Relaxed structures from a DFT study of randomly placed Ru atoms on Ni sites in NiAl (Pm-3m); 6.1 per 100 lattice sites, or 12% of the Ni sites

They can include metastable forms, forms that only their symmetry keeps from distorting, and reference structures, such as a clean host or a free molecule. Many lattices were held, and may come from another functional. Learned potentials proposed many of the starting structures, and made any amorphous part.

A periodic cell (106 Al, 93 Ni and 13 Ru atoms), relaxed in PBEsol with the lattice free:
212
Lattice="0.0012 -11.5322 5.752 2.8798 -5.7635 -11.4982 14.4168 2.8829 2.8785" pbc="T T T"
Al 4.319 -7.206 -10.025
Ni 11.548 -5.791 -8.651
Ni 2.856 -8.671 -8.622
Ni 5.778 -8.652 -8.599
Ni 2.862 -5.762 -8.602
Ni 5.76 -5.803 -8.614
Ni 8.678 -5.771 -8.642
Al 4.32 -12.918 -7.164
Al 4.297 -10.076 -7.169
Al 7.228 -10.078 -7.171
Al 4.278 -7.244 -7.191
Al 7.245 -7.239 -7.21
Al 10.119 -7.223 -7.207
Al 12.966 -7.213 -7.192
Al 12.946 -4.361 -7.158
Al 4.284 -4.335 -7.213
Al 7.248 -4.342 -7.225
Al 10.109 -4.348 -7.198
Al 15.83 -4.338 -7.125
Ni 5.752 -11.495 -5.764
Ni 11.578 -11.509 -5.754
Ni 5.767 -8.659 -5.754
Ni 8.692 -8.646 -5.761
Ru 5.769 -5.812 -5.765
Ni 8.668 -5.808 -5.781
Ni 2.887 -2.859 -5.76
Ru 5.766 -2.861 -5.792
Ni 8.668 -2.91 -5.753
Ni 2.898 -14.42 -5.737
Ru 5.772 -14.416 -5.72
Ni 2.852 -11.501 -5.723
Ni 8.685 -11.484 -5.714
Ni 2.834 -8.661 -5.742
Ni 17.259 -8.655 -5.703
Ni 11.552 -8.644 -5.743
Ni 14.392 -8.637 -5.74
Ni 2.874 -5.779 -5.732
Ni 11.522 -5.787 -5.738
Ni 14.387 -5.789 -5.709
Ni 11.515 -2.898 -5.745
Ni 14.401 -2.884 -5.746
Al 4.296 -15.889 -4.287
Al 7.241 -15.88 -4.28
Al 7.228 -12.954 -4.307
Al 10.122 -12.965 -4.317
Al 4.307 -12.945 -4.3
Al 12.954 -12.939 -4.309
Al 4.315 -10.075 -4.316
Al 7.205 -10.055 -4.325
Al 10.137 -10.053 -4.316
Al 12.978 -10.079 -4.293
Al 15.82 -10.074 -4.261
Al 4.29 -7.234 -4.306
Al 7.233 -7.236 -4.305
Al 10.111 -7.214 -4.31
Al 12.97 -7.217 -4.296
Al 15.83 -7.212 -4.287
Al 7.219 -4.366 -4.32
Al 10.114 -4.371 -4.328
Al 1.43 -4.313 -4.328
Al 4.302 -4.332 -4.308
Al 12.967 -4.329 -4.306
Al 15.836 -4.327 -4.295
Al 10.121 -1.447 -4.337
Al 12.972 -1.443 -4.304
Al 15.84 -1.437 -4.299
Ni 2.847 -14.42 -2.897
Ni 5.755 -14.423 -2.89
Ni 8.713 -14.403 -2.875
Ni 11.551 -14.433 -2.866
Ru 14.393 -14.422 -2.857
Ni 2.9 -11.534 -2.903
Ni 5.782 -11.496 -2.884
Ru 8.662 -11.504 -2.853
Ni 11.519 -11.504 -2.856
Ni 2.869 -8.647 -2.873
Ni 5.759 -8.643 -2.862
Ni 8.663 -8.623 -2.875
Ni 11.555 -8.627 -2.857
Ni 2.859 -5.752 -2.878
Ni 5.761 -5.799 -2.897
Ni 8.671 -5.792 -2.86
Ni 11.559 -5.785 -2.867
Ni 14.4 -5.772 -2.869
Ni 2.907 -2.869 -2.896
Ni 5.768 -2.871 -2.891
Ru 8.657 -2.929 -2.874
Ni 11.527 -2.901 -2.882
Ni 14.402 -2.868 -2.896
Ni 14.389 -11.539 -2.846
Ni 14.403 -8.656 -2.831
Al 4.296 -12.959 -1.479
Al 7.226 -12.971 -1.452
Al 1.43 -10.085 -1.485
Al 4.327 -10.102 -1.466
Al 1.409 -7.198 -1.466
Al 4.337 -7.202 -1.46
Al 1.432 -4.308 -1.491
Al 4.34 -4.294 -1.469
Al 12.974 -1.442 -1.452
Al 10.124 -12.983 -1.418
Al 12.947 -12.961 -1.406
Al 15.855 -12.964 -1.411
Al 7.196 -10.057 -1.421
Al 12.972 -10.082 -1.42
Al 15.845 -10.091 -1.426
Al 10.12 -10.046 -1.414
Al 7.2 -7.206 -1.434
Al 10.102 -7.197 -1.428
Al 12.976 -7.203 -1.422
Al 15.839 -7.204 -1.422
Al 10.118 -4.355 -1.417
Al 7.192 -4.347 -1.431
Al 12.97 -4.32 -1.45
Al 15.84 -4.316 -1.446
Al 4.337 -1.451 -1.417
Al 10.118 -1.459 -1.422
Al 1.451 -1.432 -1.449
Al 7.196 -1.45 -1.417
Ni 5.739 -11.552 -0.029
Ni 2.858 -11.52 -0.019
Ni 8.685 -11.501 -0.008
Ni 11.559 -11.52 0.009
Ni 14.403 -11.533 0.008
Ru 2.878 -8.666 0.011
Ni 5.761 -8.673 0.009
Ni 8.648 -8.61 -0.008
Ni 11.528 -8.628 -0.004
Ni 14.397 -8.645 0.013
Ni 8.634 -5.776 0.012
Ni 11.54 -5.761 0.001
Ru 2.88 -5.719 -0.002
Ni 5.765 -5.732 -0.041
Ni 14.399 -5.743 -0.009
Ni 2.869 -2.868 0.008
Ni 5.763 -2.876 0
Ni 8.663 -2.907 -0.002
Ni 11.55 -2.89 0.002
Ni 14.395 -2.89 -0.027
Ni 2.88 -0.02 0.046
Ni 5.789 -0.038 0.04
Ni 8.663 -0.008 -0.008
Ni 11.519 -0.017 -0.02
Ni 14.401 0.008 0.011
Al 1.452 -12.989 1.45
Al 4.32 -12.96 1.438
Al 7.208 -12.958 1.418
Al 4.323 -10.132 1.446
Al 7.208 -10.083 1.401
Al 10.117 -10.052 1.425
Al 12.951 -10.098 1.432
Al 15.861 -10.101 1.414
Al 7.217 -7.18 1.424
Al 10.095 -7.195 1.439
Al 12.95 -7.178 1.424
Al 7.214 -4.332 1.435
Al 10.098 -4.326 1.43
Al 12.972 -4.319 1.433
Al 7.225 -1.467 1.439
Al 10.098 -1.457 1.429
Al 12.952 -1.456 1.409
Al 7.225 1.434 1.441
Al 10.07 1.412 1.424
Al 12.958 1.44 1.4
Al 1.464 -10.116 1.471
Al 1.432 -7.166 1.458
Al 4.339 -7.163 1.451
Al 1.423 -4.314 1.486
Al 4.358 -4.297 1.454
Al 4.335 -1.46 1.454
Ni 8.662 -2.89 2.844
Ni 2.924 -11.588 2.893
Ni 5.772 -11.511 2.899
Ru 8.656 -11.508 2.859
Ni 11.52 -11.531 2.872
Ni 14.408 -11.512 2.898
Ni 2.885 -8.651 2.908
Ru 5.765 -8.633 2.888
Ni 8.657 -8.641 2.88
Ni 11.527 -8.627 2.894
Ru 14.401 -8.645 2.874
Ni 5.798 -5.759 2.921
Ni 8.668 -5.77 2.874
Ni 14.406 -5.756 2.89
Ni 2.89 -5.703 2.884
Ni 11.529 -5.746 2.865
Ni 5.788 -2.919 2.885
Ni 11.539 -2.873 2.866
Ni 14.404 -2.868 2.869
Ni 11.528 -0.005 2.879
Ru 14.398 -0.004 2.88
Ni 14.385 2.847 2.883
Al 1.445 -10.147 4.331
Al 4.332 -10.142 4.343
Al 10.101 -10.067 4.33
Al 12.946 -10.101 4.331
Al 4.335 -7.15 4.337
Al 7.243 -7.177 4.346
Al 10.095 -7.194 4.319
Al 12.924 -7.196 4.325
Al 7.25 -4.319 4.311
Al 10.1 -4.308 4.305
Al 12.952 -4.297 4.306
Al 12.94 -1.46 4.344
Al 7.217 -10.091 4.363
Ni 5.774 -8.656 5.747
Ni 14.416 -8.636 5.732
Ni 11.492 -8.651 5.777
Ni 8.64 -8.63 5.773
Ru 14.415 -5.754 5.776
Ni 11.539 -5.737 5.751
Al 12.96 -7.207 7.204

A periodic cell (106 Al, 93 Ni and 13 Ru atoms), relaxed in PBEsol with the lattice free:
212
Lattice="-2.8821 5.7326 -11.5211 2.8835 -11.4672 -5.7619 -14.4266 -2.8702 0.0021" pbc="T T T"
Ni -0.011 -5.734 -17.259
Al -13.004 -7.121 -15.856
Al -10.13 -7.134 -15.864
Al -7.177 -7.146 -15.854
Al -7.212 -4.327 -15.854
Al -4.305 -7.169 -15.822
Al -4.281 -4.321 -15.833
Al -1.47 -4.275 -15.847
Ni -11.556 -8.553 -14.391
Ru -8.675 -8.573 -14.401
Ni -14.479 -5.707 -14.394
Ni -11.553 -5.681 -14.443
Ni -8.655 -5.722 -14.431
Ni -5.725 -5.729 -14.392
Ni -2.854 -5.745 -14.379
Ru 0.005 -5.719 -14.4
Ni -14.422 -2.867 -14.402
Ru -11.525 -2.874 -14.401
Ni -8.65 -2.882 -14.391
Ru -5.764 -2.874 -14.359
Ni -2.897 -2.846 -14.373
Al -12.986 -10.065 -12.967
Al -10.115 -10.067 -12.969
Al -13 -7.094 -12.957
Al -10.106 -7.093 -12.961
Al -1.459 -1.416 -12.951
Al -4.313 -7.171 -12.94
Al -1.456 -7.19 -12.936
Al -7.194 -7.132 -12.945
Al -13.016 -4.305 -12.941
Al -10.075 -4.315 -12.933
Al -7.211 -4.326 -12.928
Al -4.299 -4.321 -12.917
Al -1.461 -4.274 -12.93
Al -15.885 -1.458 -12.94
Al -13.013 -1.463 -12.929
Al -10.068 -1.462 -12.913
Al -7.207 -1.437 -12.894
Al -4.317 -1.411 -12.911
Al -7.176 1.444 -12.929
Al -4.313 1.418 -12.936
Ru -11.547 -8.581 -11.521
Ni -8.671 -8.574 -11.546
Ni -5.788 -8.591 -11.515
Ni -2.865 -8.624 -11.503
Ni 0.011 -8.626 -11.523
Ni -5.767 -5.754 -11.494
Ni -14.452 -5.693 -11.493
Ni -11.546 -5.713 -11.5
Ni -8.643 -5.71 -11.494
Ni -2.867 -5.732 -11.501
Ni 0.008 -5.725 -11.533
Ni -14.459 -2.89 -11.474
Ni -11.542 -2.893 -11.507
Ni -8.633 -2.901 -11.453
Ni -5.757 -2.88 -11.487
Ni -2.874 -2.854 -11.486
Ni -14.433 -0.006 -11.515
Ru -11.542 -0.003 -11.488
Ni -8.651 0.006 -11.51
Ni -5.775 0.023 -11.477
Ni -2.886 -0.005 -11.498
Ni -2.881 2.847 -11.503
Ni -14.458 2.886 -11.495
Ni -11.548 2.857 -11.492
Ni -8.615 2.903 -11.521
Ni -5.757 2.86 -11.501
Al -12.994 -10.041 -10.082
Al -10.111 -10.033 -10.088
Al -7.239 -10.019 -10.113
Al -4.322 -10.028 -10.112
Al -7.226 -7.173 -10.078
Al -4.313 -7.183 -10.09
Al -1.421 -7.176 -10.094
Al -13.008 -7.129 -10.064
Al -10.093 -7.14 -10.055
Al -12.984 -4.3 -10.057
Al -10.107 -4.312 -10.053
Al -7.192 -4.326 -10.054
Al -4.319 -4.319 -10.071
Al -1.438 -4.301 -10.083
Al -13.004 -1.466 -10.055
Al -7.203 -1.428 -10.057
Al -4.327 -1.425 -10.061
Al -1.461 -1.427 -10.056
Al -15.863 1.413 -10.084
Al -13.033 1.435 -10.062
Al -10.045 1.445 -10.058
Al -7.216 1.444 -10.056
Al -4.33 1.438 -10.058
Al -1.454 1.429 -10.075
Al -4.335 4.272 -10.074
Al -10.074 -1.451 -10.043
Ru -8.707 -11.499 -8.652
Ru -5.779 -11.485 -8.651
Ni -11.57 -8.581 -8.655
Ni -5.783 -8.602 -8.672
Ni -2.854 -8.613 -8.658
Ni 0.068 -8.6 -8.674
Ni -2.866 -5.76 -8.673
Ni -0.003 -5.72 -8.669
Ni -5.757 -2.871 -8.658
Ni -2.874 -2.877 -8.659
Ni -14.443 -0.045 -8.657
Ni -11.55 -11.478 -8.643
Ni -8.674 -8.603 -8.636
Ni -8.659 -5.753 -8.644
Ni -5.76 -5.789 -8.642
Ni -11.552 -5.727 -8.601
Ni -14.442 -2.885 -8.635
Ni -11.545 -2.863 -8.642
Ni -8.653 -2.881 -8.648
Ni -0.01 -2.855 -8.649
Ni -11.545 0.003 -8.623
Ni -8.632 -0.009 -8.616
Ni -5.764 0.016 -8.617
Ni -2.883 0.027 -8.636
Ni -8.664 2.9 -8.61
Ni -5.788 2.856 -8.629
Ni -2.882 2.868 -8.626
Al -10.155 -12.921 -7.184
Al -10.132 -10.016 -7.199
Al -7.229 -10.017 -7.192
Al -4.33 -10.041 -7.214
Al -1.374 -10.043 -7.22
Al 1.438 -10.044 -7.2
Al -13.004 -7.152 -7.212
Al -10.111 -7.17 -7.208
Al -7.217 -7.176 -7.213
Al -4.325 -7.161 -7.239
Al -1.396 -7.163 -7.249
Al 1.431 -7.156 -7.225
Al -12.999 -4.3 -7.203
Al -10.103 -4.306 -7.217
Al -7.217 -4.334 -7.241
Al -4.302 -4.336 -7.245
Al -1.437 -4.306 -7.232
Al -12.992 -1.452 -7.21
Al -10.094 -1.445 -7.215
Al -7.216 -1.426 -7.226
Al -4.296 -1.427 -7.234
Al -1.448 -1.439 -7.214
Al -10.087 1.428 -7.19
Al -7.214 1.441 -7.19
Al -4.326 1.435 -7.202
Al -1.442 1.428 -7.213
Ni -8.695 -11.464 -5.772
Ni -5.775 -11.491 -5.769
Ni -2.842 -11.478 -5.773
Ni -11.601 -11.446 -5.767
Ni -11.58 -8.595 -5.817
Ni -8.651 -8.593 -5.752
Ni -5.749 -8.58 -5.802
Ru -2.863 -8.603 -5.797
Ni 0.009 -8.59 -5.776
Ni -11.553 -5.73 -5.765
Ni -8.671 -5.738 -5.793
Ni -5.77 -5.724 -5.767
Ni -2.836 -5.748 -5.804
Ni 0.007 -5.726 -5.773
Ni -14.443 -2.857 -5.788
Ni -11.53 -2.886 -5.792
Ni -8.647 -2.886 -5.805
Ru -5.758 -2.882 -5.785
Ni -2.879 -2.904 -5.793
Ni -0.038 -2.877 -5.789
Ni -14.448 -0.003 -5.776
Ni -11.559 -0.031 -5.785
Ni -8.666 0.002 -5.774
Ni -5.737 -0.013 -5.775
Ni -2.854 0.001 -5.786
Ni 0.026 -11.49 -5.749
Al -10.146 -10.026 -4.354
Al -7.193 -10.038 -4.364
Al -10.113 -7.17 -4.366
Al -7.211 -7.163 -4.367
Al -13.027 -4.292 -4.351
Al -10.092 -4.288 -4.353
Al -13.024 -1.471 -4.35
Al -10.109 -1.473 -4.361
Al -13.009 -7.18 -4.344
Al -4.318 -7.158 -4.343
Al -1.414 -7.142 -4.315
Al 1.422 -7.145 -4.322
Al -7.251 -4.302 -4.332
Al -4.265 -4.316 -4.33
Al -1.428 -4.314 -4.329
Al -7.225 -1.456 -4.345
Al -4.255 -1.463 -4.338
Al -1.434 -1.454 -4.338
Al -4.283 1.432 -4.34
Al -1.431 1.416 -4.331
Ru -11.549 -5.716 -2.885
Ni -8.663 -5.716 -2.863
Ru -5.773 -5.726 -2.876
Ni -2.887 -5.735 -2.855
Ni -0.007 -5.725 -2.869
Ni -14.483 -2.89 -2.869
Ni -11.575 -2.881 -2.888
Ni -8.675 -2.882 -2.86
Ni -5.741 -2.888 -2.894
Ni -2.81 -2.908 -2.863
Ni 0.01 -2.882 -2.879
Ru -5.715 -0.035 -2.894
Ni -2.863 -0.02 -2.895
Al -13.023 -4.293 -1.416
Al -10.121 -4.266 -1.418
Al -7.202 -4.26 -1.416
Al -10.122 -1.458 -1.412
Al -7.203 -1.461 -1.419
Al -4.268 -1.466 -1.434
Al -1.43 -1.453 -1.426

A periodic cell (106 Al, 93 Ni and 13 Ru atoms), relaxed in PBEsol with the lattice free:
212
Lattice="0.0006 -5.7696 11.4676 -8.6615 8.6633 5.7377 -11.5454 -8.6593 -2.87" pbc="T T T"
Al -12.934 -7.189 -1.433
Al -10.118 -7.187 -1.41
Ni -11.536 -8.639 0.007
Ni -14.404 -5.738 -0.001
Ni -11.521 -5.74 0.029
Ni -8.701 -2.873 0
Ni -5.776 -2.878 0.005
Ni -8.691 -5.762 0.052
Al -10.118 -7.216 1.448
Al -4.318 -4.356 1.408
Al -15.867 -4.319 1.449
Al -7.256 -4.344 1.419
Al -10.117 -1.429 1.444
Al -7.26 -1.427 1.416
Al -4.322 -1.418 1.404
Al -1.397 -1.429 1.416
Al -4.351 1.484 1.429
Al -12.962 -7.172 1.463
Al -12.982 -4.303 1.457
Al -10.127 -4.304 1.452
Al -12.995 -1.441 1.452
Ni -5.8 -5.781 2.842
Ni -11.536 -8.654 2.881
Ni -8.671 -8.66 2.866
Ni -11.553 -5.756 2.878
Ni -8.709 -5.778 2.86
Ni -14.43 -5.739 2.877
Ni -17.313 -2.875 2.886
Ni -14.426 -2.864 2.891
Ni -11.533 -2.867 2.889
Ni -8.684 -2.884 2.854
Ru -5.81 -2.907 2.85
Ru -2.837 -2.914 2.863
Ru -17.321 0.003 2.876
Ni -14.45 -0.013 2.884
Ni -11.529 -0.03 2.901
Ni -8.673 0.018 2.879
Ru -2.844 0.049 2.883
Ru -5.813 0.054 2.874
Ni -8.687 2.922 2.887
Ni -5.801 2.915 2.891
Al -12.977 -10.101 4.285
Al -10.089 -10.102 4.278
Al -12.981 -7.193 4.297
Al -10.113 -7.213 4.297
Al -7.252 -7.225 4.271
Al -15.871 -4.311 4.318
Al -12.985 -4.312 4.316
Al -10.12 -4.317 4.308
Al -7.277 -4.321 4.291
Al -4.308 -4.338 4.293
Al -18.774 -1.463 4.329
Al -15.867 -1.459 4.346
Al -12.988 -1.446 4.328
Al -10.107 -1.439 4.322
Al -7.257 -1.438 4.327
Al -4.327 -1.439 4.337
Al -1.405 -1.438 4.33
Al -12.975 1.397 4.337
Al -10.099 1.436 4.318
Al -7.244 1.477 4.336
Al -4.334 1.494 4.334
Al -12.963 4.316 4.34
Al -10.1 4.323 4.313
Al -7.221 4.336 4.316
Al -15.889 1.432 4.368
Ni -11.514 -11.553 5.693
Ni -11.556 -8.677 5.697
Ni -8.667 -8.671 5.716
Ni -14.435 -8.64 5.67
Ni -14.441 -5.767 5.731
Ni -11.536 -5.764 5.725
Ni -8.664 -5.761 5.713
Ru -5.786 -5.76 5.726
Ni -5.791 -2.904 5.746
Ni -17.358 0.003 5.742
Ni -11.532 2.864 5.722
Ni -8.653 2.89 5.742
Ni -8.647 5.75 5.749
Ni -11.515 5.786 5.725
Ni -17.34 -2.902 5.761
Ni -14.431 -2.885 5.753
Ni -11.55 -2.877 5.77
Ni -8.699 -2.868 5.757
Ni -2.858 -2.904 5.761
Ni -14.426 -0.02 5.781
Ni -11.545 -0.004 5.776
Ni -8.674 0.003 5.757
Ni -5.783 -0.003 5.752
Ni -2.871 0.026 5.754
Ni -14.436 2.859 5.764
Ni -5.767 2.939 5.756
Al -12.968 -10.075 7.114
Al -10.116 -10.12 7.124
Al -15.873 -7.231 7.147
Al -12.992 -7.223 7.131
Al -10.13 -7.203 7.126
Al -1.438 -4.319 7.147
Al -7.243 -7.203 7.164
Al -4.304 -7.187 7.2
Al -15.871 -4.341 7.168
Al -13.004 -4.339 7.16
Al -10.118 -4.335 7.161
Al -7.254 -4.324 7.182
Al -4.308 -4.318 7.186
Al -18.76 -1.441 7.176
Al -15.892 -1.443 7.175
Al -12.994 -1.444 7.186
Al -10.109 -1.439 7.184
Al -7.227 -1.444 7.162
Al -4.334 -1.441 7.153
Al -15.904 1.436 7.177
Al -12.986 1.446 7.171
Al -10.082 1.448 7.168
Al -7.208 1.456 7.165
Al -4.334 1.466 7.16
Al -10.064 4.306 7.154
Al -7.207 4.327 7.184
Ni -11.55 -11.51 8.604
Ni -8.671 -11.548 8.602
Ni -14.401 -8.666 8.575
Ru -8.708 -8.664 8.596
Ni -11.54 -8.646 8.576
Ru -5.751 -8.635 8.635
Ni -17.29 -5.793 8.594
Ni -14.43 -5.82 8.584
Ni -11.577 -5.784 8.569
Ni -8.711 -5.777 8.602
Ni -5.756 -5.759 8.617
Ni -2.837 -5.742 8.643
Ni -20.177 -2.875 8.6
Ni -17.305 -2.892 8.595
Ni -14.448 -2.888 8.599
Ni -11.562 -2.908 8.587
Ni -8.664 -2.905 8.583
Ni -5.791 -2.893 8.562
Ni -2.89 -2.866 8.575
Ni -14.45 0.018 8.593
Ni -11.538 0.04 8.589
Ni -8.639 0.006 8.583
Ni -5.774 0.008 8.561
Ni -11.508 2.892 8.57
Ni -8.624 2.872 8.624
Ni -5.766 2.888 8.601
Ni -8.642 5.756 8.616
Al -15.88 -7.251 10.015
Al -12.998 -7.227 10.022
Al -10.146 -7.194 10.044
Al -15.867 -4.353 10.014
Al -13.022 -4.365 10.006
Al -10.102 -4.352 10.007
Al -18.717 -4.323 10.002
Al -7.231 -4.321 10.019
Al -4.346 -4.317 10.014
Al -1.41 -4.3 10.028
Al -15.867 -1.431 10.016
Al -13.012 -1.438 9.998
Al -10.076 -1.449 9.992
Al -7.221 -1.445 10.006
Al -4.351 -1.408 9.989
Al -7.201 1.439 10.026
Al -12.987 1.461 9.983
Al -10.069 1.464 10.014
Al -7.2 4.32 10.047
Al -12.965 -10.062 10.053
Al -10.133 -10.101 10.061
Al -7.239 -10.114 10.082
Al -7.238 -7.182 10.053
Al -4.301 -7.174 10.066
Al -10.069 4.309 10.057
Ni -14.461 -5.825 11.433
Ni -17.282 -2.867 11.413
Ni -5.782 -2.854 11.441
Ru -2.879 -2.855 11.448
Ni -14.425 0.037 11.448
Ni -8.655 -0.005 11.443
Ni -5.809 0.001 11.447
Ni -14.43 -8.671 11.486
Ni -11.569 -8.616 11.489
Ni -17.314 -5.792 11.462
Ni -11.558 -5.773 11.459
Ni -8.674 -5.766 11.466
Ni -5.808 -5.74 11.45
Ni -2.856 -5.727 11.462
Ni -14.437 -2.896 11.45
Ru -11.549 -2.92 11.456
Ni -8.652 -2.896 11.456
Ru -11.531 0.023 11.46
Ni -11.56 2.875 11.469
Ni -8.642 2.893 11.468
Al -15.863 -7.245 12.891
Al -12.998 -4.392 12.902
Al -18.741 -4.279 12.887
Al -15.872 -4.342 12.855
Al -10.094 -4.348 12.923
Al -7.25 -4.284 12.891
Al -15.874 -1.442 12.866
Al -12.99 -1.446 12.907
Al -10.083 -1.446 12.924
Al -7.231 -1.439 12.893
Al -4.344 -1.419 12.901
Al -7.192 1.412 12.882
Al -10.09 1.451 12.903
Ni -20.16 -5.772 14.32
Ni -5.756 -0.06 14.327
Ni -8.668 0.009 14.348
Ru -8.637 2.892 14.328
Ru -14.436 -2.926 14.355
Ni -11.547 -2.924 14.352
Ni -11.539 0.01 14.373
Al -10.091 1.442 15.8
Al -7.198 1.393 15.767
